| compound | system | functional | remark | result |
|---|---|---|---|---|
| a-InZnO (In:Zn = 1:1) | O atom (bonded to 2 In and 2 Zn at 1.98 to 2.23 Å), pristine structure from quench run 5 | r²SCAN | such values missed their lab check; a learned potential made the glass | electric quadrupole coupling constant C_Q of the O-17 nucleus -2.23 MHz; asymmetry parameter of the nuclear quadrupole interaction 0.48 |
| a-InGaZnO (In:Ga:Zn = 3:2:1) | O atom (bonded to 2 In, 1 Ga and 1 Zn; 3.97 Å from the defect) at interstitial H (charge -1; as a hydroxyl; nearest metals Ga at 2.5 Å, Ga at 2.6 Å, Ga at 2.6 Å, In at 2.8 Å and In at 2.8 Å) | r²SCAN | such values missed their lab check; a learned potential made the glass; it may ionize in a larger cell; metals trap two of the electrons, and in HSE06 such forms are almost never as stable as charge +1; includes a lasting rearrangement of the glass; the sign means little, as η is near 1 | electric quadrupole coupling constant C_Q of the O-17 nucleus 2.61 MHz; asymmetry parameter of the nuclear quadrupole interaction 0.93 |
| a-InGaO (In:Ga = 1:1) | O atom (bonded to 3 In; 3.36 Å from the defect) at interstitial H (charge +1; as a hydroxyl; nearest metals Ga at 2.4 Å, Ga at 2.7 Å, In at 2.8 Å, In at 2.8 Å and In at 2.8 Å) | r²SCAN | such values missed their lab check; a learned potential made the glass | electric quadrupole coupling constant C_Q of the O-17 nucleus 5.09 MHz; asymmetry parameter of the nuclear quadrupole interaction 0.73 |
| a-InGaO (In:Ga = 1:2) | O atom (bonded to 1 In and 2 Ga at 1.83 to 2.25 Å), pristine structure from quench run 4 | HSE06 on r²SCAN geometries | such values missed their lab check; a learned potential made the glass | electric quadrupole coupling constant C_Q of the O-17 nucleus 5.40 MHz |
| a-InGaO (In:Ga = 3:1) | O atom (bonded to 3 In and 1 Ga; 3.88 Å from the defect) at an O vacancy (charge +2; the missing O was bonded to 3 In and 1 Ga; nearest metals In at 2.0 Å, In at 2.0 Å, Ga at 2.2 Å, In at 2.6 Å and Ga at 3.7 Å) | LAK on r²SCAN geometries | such values missed their lab check; a learned potential made the glass | electric quadrupole coupling constant C_Q of the O-17 nucleus -1.54 MHz |
| a-InZnO (In:Zn = 1:3) | O atom (bonded to 1 In and 3 Zn; 3.60 Å from the defect) at an O vacancy with one H 3.5 Å away (charge -1; as H on metal; the missing O was bonded to 1 In and 3 Zn; the metals nearest to the vacant site are Zn at 1.5 Å, Zn at 2.0 Å, Zn at 2.1 Å, In at 2.1 Å and In at 3.5 Å) | HSE06 on r²SCAN geometries | such values missed their lab check; a learned potential made the glass; it may ionize in a larger cell; metals trap two of the electrons, and in HSE06 such forms are almost never as stable as charge +1 | electric quadrupole coupling constant C_Q of the O-17 nucleus 2.33 MHz |
| a-InGaZnO (In:Ga:Zn = 1:4:1) | O atom (bonded to 3 Ga at 1.82 to 1.94 Å), pristine structure from quench run 5 | r²SCAN | such values missed their lab check; a learned potential made the glass | electric quadrupole coupling constant C_Q of the O-17 nucleus 6.71 MHz; asymmetry parameter of the nuclear quadrupole interaction 0.16 |
| a-GaZnO (Ga:Zn = 1:1) | O atom (bonded to 1 Ga and 2 Zn at 1.85 to 2.02 Å), pristine structure from quench run 5 | r²SCAN | such values missed their lab check; a learned potential made the glass | electric quadrupole coupling constant C_Q of the O-17 nucleus 2.80 MHz; asymmetry parameter of the nuclear quadrupole interaction 0.55 |
| a-InGaZnO (In:Ga:Zn = 2:1:1) | O atom (bonded to 3 In and 1 Zn; 3.34 Å from the defect) at interstitial H (charge +1; as a hydroxyl; nearest metals Zn at 2.5 Å, In at 2.5 Å, Ga at 2.7 Å, In at 2.7 Å and In at 2.9 Å) | LAK on r²SCAN geometries | such values missed their lab check; a learned potential made the glass; includes a lasting rearrangement of the glass | electric quadrupole coupling constant C_Q of the O-17 nucleus 3.08 MHz |
| a-GaZnO (Ga:Zn = 5:1) | O atom (bonded to 2 Ga and 2 Zn at 1.84 to 2.10 Å), pristine structure from quench run 3 | r²SCAN | such values missed their lab check; a learned potential made the glass; the sign means little, as η is near 1 | electric quadrupole coupling constant C_Q of the O-17 nucleus -3.43 MHz; asymmetry parameter of the nuclear quadrupole interaction 0.99 |
| a-GaZnO (Ga:Zn = 2:1) | O atom (bonded to 3 Ga; 1.66 Å from the defect) at an O vacancy with one H 3.4 Å away (charge +1; as H on metal; the missing O was bonded to 2 Ga and 1 Zn; the metals nearest to the vacant site are Ga at 1.7 Å, Ga at 2.0 Å, Zn at 2.1 Å, Ga at 3.3 Å and Zn at 3.4 Å) | r²SCAN | such values missed their lab check; a learned potential made the glass | electric quadrupole coupling constant C_Q of the O-17 nucleus 7.17 MHz; asymmetry parameter of the nuclear quadrupole interaction 0.03 |
| amorphous In-Ga-Zn oxide (In:Ga:Zn = 5:1:6) | O atom (bonded to 2 Ga and 1 Zn at 1.81 to 1.95 Å), defect-free, quenched sample 7 | r²SCAN | such values missed their lab check; a learned potential made the glass | electric quadrupole coupling constant C_Q of the O-17 nucleus 5.42 MHz; asymmetry parameter of the nuclear quadrupole interaction 0.73 |
| a-InGaZnO (In:Ga:Zn = 2:3:1) | O atom (bonded to 2 Ga and 1 Zn; 1.99 Å from the defect) at interstitial H (charge -1; as a hydroxyl; nearest metals Zn at 2.3 Å, Zn at 2.4 Å, Ga at 2.5 Å, Ga at 2.6 Å and Zn at 2.7 Å) | r²SCAN | such values missed their lab check; a learned potential made the glass; metals trap two of the electrons, and in HSE06 such forms are almost never as stable as charge +1 | electric quadrupole coupling constant C_Q of the O-17 nucleus 5.66 MHz; asymmetry parameter of the nuclear quadrupole interaction 0.28 |
| a-InGaO (In:Ga = 1:5) | O atom (bonded to 1 In and 3 Ga; to 1 In and 2 Ga without the defect; 2.97 Å from the defect) at interstitial H (charge -1; as a hydroxyl; nearest metals Ga at 2.3 Å, Ga at 2.5 Å, Ga at 2.6 Å, Ga at 2.7 Å and Ga at 2.9 Å) | r²SCAN | such values missed their lab check; a learned potential made the glass; metals trap two of the electrons, and in HSE06 such forms are almost never as stable as charge +1; includes a lasting rearrangement of the glass | electric quadrupole coupling constant C_Q of the O-17 nucleus 3.85 MHz; asymmetry parameter of the nuclear quadrupole interaction 0.43 |
| a-InZnO (In:Zn = 2:1) | O atom (bonded to 3 In and 1 Zn; 3.99 Å from the defect) at an O vacancy holding two H (charge +2; as one H on metal and a hydroxyl; the missing O was bonded to 2 In and 2 Zn; nearest metals Zn at 2.2 Å, In at 2.2 Å, Zn at 2.3 Å, In at 2.6 Å and In at 2.9 Å) | LAK on r²SCAN geometries | such values missed their lab check; a learned potential made the glass; includes a lasting rearrangement of the glass | electric quadrupole coupling constant C_Q of the O-17 nucleus -0.88 MHz |
| a-InGaZnO (In:Ga:Zn = 1:1:2) | O atom (bonded to 1 In, 1 Ga and 2 Zn; 3.57 Å from the defect) at an O vacancy (charge +2; the missing O was bonded to 2 In and 2 Zn; nearest metals Zn at 2.3 Å, In at 2.3 Å, In at 2.3 Å, Zn at 2.8 Å and Zn at 3.2 Å) | LAK on r²SCAN geometries | such values missed their lab check; a learned potential made the glass | electric quadrupole coupling constant C_Q of the O-17 nucleus 3.74 MHz |
| amorphous In-Zn oxide (In:Zn = 1:5) | O atom (bonded to 4 Zn; 3.87 Å from the defect) at interstitial H (charge -1; as a hydroxyl; nearest metals Zn at 2.2 Å, Zn at 2.3 Å, Zn at 2.4 Å, Zn at 2.4 Å and Zn at 2.5 Å) | r²SCAN | such values missed their lab check; a learned potential made the glass; metals trap two of the electrons, and in HSE06 such forms are almost never as stable as charge +1; includes a lasting rearrangement of the glass | electric quadrupole coupling constant C_Q of the O-17 nucleus 1.40 MHz; asymmetry parameter of the nuclear quadrupole interaction 0.86 |
| Ga2O3 in the amorphous phase | O atom (bonded to 4 Ga; 3.78 Å from the defect) at an O vacancy holding one H (charge -1; as H on metal; the missing O was bonded to 3 Ga; nearest metals Ga at 1.9 Å, Ga at 2.0 Å, Ga at 2.2 Å, Ga at 3.0 Å and Ga at 3.2 Å) | r²SCAN | such values missed their lab check; a learned potential made the glass; metals trap two of the electrons | electric quadrupole coupling constant C_Q of the O-17 nucleus -2.82 MHz; asymmetry parameter of the nuclear quadrupole interaction 0.23 |
| a-InGaZnO (In:Ga:Zn = 2:1:3) | O atom (bonded to 2 In and 1 Zn at 2.02 to 2.23 Å), pristine structure from quench run 4 | HSE06 on r²SCAN geometries | such values missed their lab check; a learned potential made the glass | electric quadrupole coupling constant C_Q of the O-17 nucleus 4.61 MHz |
| a-InGaO (In:Ga = 2:1) | O atom (bonded to 3 In and 1 Ga; 3.24 Å from the defect) at an O vacancy (charge +2; the missing O was bonded to 2 In and 2 Ga; nearest metals In at 2.1 Å, Ga at 2.2 Å, In at 2.2 Å, Ga at 2.5 Å and Ga at 3.7 Å) | LAK on r²SCAN geometries | such values missed their lab check; a learned potential made the glass | electric quadrupole coupling constant C_Q of the O-17 nucleus 1.90 MHz |
| InGaZnO4 in the amorphous phase | O atom (bonded to 1 In, 1 Ga and 1 Zn; 3.53 Å from the defect) at an O vacancy with one H 2.7 Å away (charge -1; as H on metal; the missing O was bonded to 1 In and 3 Zn; the metals nearest to the vacant site are In at 1.4 Å, Zn at 2.2 Å, Zn at 2.4 Å, Zn at 3.0 Å and In at 3.2 Å) | r²SCAN | such values missed their lab check; a learned potential made the glass; metals trap two of the electrons, and in HSE06 such forms are almost never as stable as charge +1; includes a lasting rearrangement of the glass | electric quadrupole coupling constant C_Q of the O-17 nucleus 4.00 MHz; asymmetry parameter of the nuclear quadrupole interaction 0.58 |
| a-InGaZnO (In:Ga:Zn = 1:3:6) | O atom (bonded to 2 Ga and 1 Zn; 3.78 Å from the defect) at interstitial H (charge +1; as a hydroxyl; nearest metals Ga at 2.4 Å, Ga at 2.5 Å, Zn at 2.8 Å, In at 3.4 Å and Zn at 3.5 Å) | r²SCAN | such values missed their lab check; a learned potential made the glass | electric quadrupole coupling constant C_Q of the O-17 nucleus 5.39 MHz; asymmetry parameter of the nuclear quadrupole interaction 0.77 |
| a-InZnO (In:Zn = 1:2) | O atom (bonded to 2 In and 2 Zn at 1.97 to 2.25 Å) (the lower in coupling of 2 such), pristine structure from quench run 4 | r²SCAN | such values missed their lab check; a learned potential made the glass | electric quadrupole coupling constant C_Q of the O-17 nucleus -3.27 MHz; asymmetry parameter of the nuclear quadrupole interaction 0.84 |
| a-GaZnO (Ga:Zn = 1:2) | O atom (bonded to 4 Zn at 1.92 to 2.10 Å), pristine structure from quench run 5 | HSE06 on r²SCAN geometries | such values missed their lab check; a learned potential made the glass | electric quadrupole coupling constant C_Q of the O-17 nucleus 2.66 MHz |
| amorphous In-Zn oxide (In:Zn = 5:1) | O atom (bonded to 3 In at 2.06 to 2.15 Å), defect-free, quenched sample 3 | r²SCAN | such values missed their lab check; a learned potential made the glass | electric quadrupole coupling constant C_Q of the O-17 nucleus 5.13 MHz; asymmetry parameter of the nuclear quadrupole interaction 0.35 |
| a-GaZnO (Ga:Zn = 1:5) | O atom (bonded to 1 Ga and 3 Zn; 3.73 Å from the defect) at interstitial H (charge -1; as a hydroxyl; nearest metals Zn at 2.5 Å, Zn at 2.5 Å, Zn at 3.3 Å, Zn at 3.4 Å and Zn at 3.6 Å) | HSE06 on r²SCAN geometries | such values missed their lab check; a learned potential made the glass; it may ionize in a larger cell; metals trap two of the electrons, and in HSE06 such forms are almost never as stable as charge +1 | electric quadrupole coupling constant C_Q of the O-17 nucleus 2.81 MHz |
| a-InGaZnO (In:Ga:Zn = 3:1:2) | O atom (bonded to 2 In and 2 Zn; 3.64 Å from the defect) at an O vacancy holding two H (charge 0; as two H on metals; the missing O was bonded to 2 In, 1 Ga and 1 Zn; nearest metals In at 2.0 Å, In at 2.2 Å, Ga at 2.3 Å, Zn at 2.8 Å and Ga at 3.3 Å) | HSE06 on r²SCAN geometries | such values missed their lab check; a learned potential made the glass; includes a lasting rearrangement of the glass | electric quadrupole coupling constant C_Q of the O-17 nucleus 1.67 MHz |
| a-InGaZnO (In:Ga:Zn = 1:1:4) | O atom (bonded to 1 Ga and 2 Zn; 3.17 Å from the defect) at an O vacancy holding one H (charge -1; as H on metal; the missing O was bonded to 2 Ga and 2 Zn; nearest metals Zn at 1.3 Å, Ga at 1.9 Å, Ga at 2.4 Å, Zn at 2.5 Å and Zn at 2.9 Å) | HSE06 on r²SCAN geometries | such values missed their lab check; a learned potential made the glass; metals trap two of the electrons, and in HSE06 such forms are almost never as stable as charge +1 | electric quadrupole coupling constant C_Q of the O-17 nucleus 5.64 MHz |